Simulation summary

We ran PET-OMat-S (machine-learned potential) on Ac2S2Te (P-3m1) and found that its formation energy is -2.05 eV/atom. When tetragonal Mg2P2Pt5 (No. 123) is calculated with r2SCAN, the formation energy is -0.74 eV/atom. When monoclinic F10Na4TiV (No. 12) is calculated with r2SCAN (remark: doubtful: it includes the strain energy of another functional's geometry), the formation energy is -3.26 eV/atom. We ran r²SCAN+D3(BJ) on Al6Ge5 (R-3c) (remark: doubtful: it includes the strain energy of another functional's geometry) and found that its formation energy is 0.06 eV/atom. We ran MACE-MPA-0 (machine-learned potential) on In3Ga2P2As3 (Cm) and found that its formation energy is -0.28 eV/atom. When Y2InGa2Sb5 (I4mm) is calculated with MACE-MPA-0 (machine-learned potential), the formation energy is -0.37 eV/atom. We ran PBEsol on tetragonal C2GeNb2Sn (No. 119) and found that its formation energy is 0.67 eV/atom. We ran LDA on cubic CuPdPtV (No. 216) (remark: doubtful: it includes the strain energy of another functional's geometry) and found that its formation energy is -0.19 eV/atom. When trigonal Al4CoCu5 (No. 156) is calculated with HSE06 (remark: doubtful: the run may have ended in a false, metastable or unconverged electronic or spin state), the formation energy is 0.01 eV/atom. When filled beta-cristobalite-type CsTaN2 (Fd-3m) is calculated with PBEsol, the formation energy is -0.95 eV/atom. When monoclinic Ag2BaS3SeSi (No. 4) is calculated with HSE06, the formation energy is -1.01 eV/atom. When trigonal Al3BN2P2 (No. 156) is calculated with HSE06 (remark: doubtful: it includes the strain energy of another functional's geometry), the formation energy is -0.75 eV/atom. When hexagonal CGaNNb (No. 187) is calculated with TPSS (remark: doubtful: it includes the strain energy of another functional's geometry), the formation energy is -0.14 eV/atom. When TaMoCN (P3m1) (P3m1 order with 19% unlike pairs) is calculated with r2SCAN, the formation energy is -0.58 eV/atom. When tetragonal La2O5Se2Ti2 (No. 139) is calculated with r2SCAN, the formation energy is -3.14 eV/atom. When cubic CaCrO3 is calculated with PBEsol (remark: not the ground state), the formation energy is -2.44 eV/atom. We ran MS0 on tetragonal AgAl2AsSe2 (No. 119) and found that its formation energy is -0.64 eV/atom. We ran LAK on ThCuPO (P4/nmm) (remark: doubtful: it includes the strain energy of another functional's geometry) and found that its formation energy is -2.22 eV/atom. When tetragonal Al2CaGePd (No. 107) is calculated with optB86b-vdW (remark: doubtful: it includes the strain energy of another functional's geometry), the formation energy is -0.72 eV/atom. When monoclinic Al3C2HfN2 (No. 12) is calculated with HSE06, the formation energy is -0.41 eV/atom. When tetragonal AuCu2Sn (No. 123) is calculated with PBEsol, the formation energy is -0.03 eV/atom. When trigonal HgMgTe6Zn4 (No. 156) is calculated with LDA, the formation energy is -0.30 eV/atom. When tetragonal Mo5TaTiV (No. 107) is calculated with r2SCAN, the formation energy is -0.11 eV/atom. We ran AM05 on hexagonal Rh3Si2Y (No. 191) and found that its formation energy is -1.08 eV/atom.